DFT results

- ScTiPbN [P-6m2]: TM (remark: doubtful: it includes the strain energy of another functional's geometry) relative energy vs. the P-3m1 ordering with 0% heteroatomic pairs 13.88 meV atom⁻¹